Sr3In4O9 (R32) by SevenNet-l3i5 (machine-learned potential) → enthalpy of formation -1.99 eV/atom
TaTi3SiC2 (Cmcm) by HSE → enthalpy of formation -0.90 eV/atom
Cu8SiGe3S12 (P1) by HSE → calculated band-gap energy 1.75 eV
Cr2AuSe4 (Fd-3m) by WC → density of states within about 0.4 eV of the Fermi energy 0.391 states/eV per atom, spin polarization near the Fermi level 55.95 %, maximum site-projected spin moment 2.777 μB
Sc4NiPt3Cu4Sn4 (P-43m), (001) in-plane biaxial strain of +2% by GGA-PBEsol → density of states within about 0.4 eV of the Fermi energy 0.356 states/eV per atom, average in-plane normal stress (+ tensile, − compressive) 0.728 GPa
RuIr3O8 (Immm), (100) in-plane biaxial strain of -3% by GGA-PBEsol → V/N 10.1 Å³ per atom
ZrTiSe2H2Br2 (R3m), -2.25% biaxial strain in the (0001) plane by PET-OMat-S+D3(BJ) (machine-learned potential) → V/N 16.9 Å³ per atom
Y6As5S (C2/m), (001) in-plane biaxial strain of +1% by DFT-LDA → density of states within about 0.4 eV of the Fermi energy 0.176 states/eV per atom
Zr3Al2 (P4/mbm), at a pressure of 10 GPa by r²SCAN → unit-cell parameter a 7.507 Å, c lattice constant 3.367 Å, D_calc 5.734 g/cm3, mean distance to the closest neighbouring atom 2.711 Å, average distance from the Zr site to the atoms in its nearest-neighbour shell 3.006 Å [measured: Zr3Al2 (P42/mnm) at ambient pressure: density = 5.34 g/cm³ (X-ray density)]
NiPt2Cu3 (Pmmm) by GGA-PBEsol → enthalpy of formation -0.08 eV/atom
Cu2SO3 (P21/c), -1.6% biaxial strain in the (010) plane by HSE → calculated band-gap energy 3.29 eV
La3Y3Pd8 (R3) by HSE → enthalpy of formation -1.03 eV/atom
BaCrO4 (I41/a), at 10 GPa by GGA-PBEsol → electron effective mass m* 3.31 m0
zinc silicon diphosphide (Pna21) by HSE → D_calc 3.382 g/cm3, mean distance to the closest neighbouring atom 2.273 Å, unit-cell parameter a 6.468 Å, b-axis lattice constant 7.599 Å, c lattice constant 6.211 Å, average P-site bond length (2 nearest neighbors) 2.249 Å [measured: ZnSiP2 (I-42d): density = 3.39 g/cm³ (X-ray)]
CaCd (Pnma) by HSE → compression modulus 29 GPa
Ba2CoAu (R3m) by r²SCAN → D_calc 5.894 g/cm3, mean distance to the closest neighbouring atom 2.977 Å, unit-cell parameter a 4.475 Å, c lattice constant 25.85 Å, average Co-site bond length (3 nearest neighbors) 2.584 Å